Simulation summary

Within HSE06, Al3In3Ga2P2As6 [Cm] (remark: doubtful: it includes the strain energy of another functional's geometry) is found to have a mixing enthalpy with respect to P3m1 In3GaPAs3 and P3m1 Al3GaPAs3 of 1.512 meV per atom.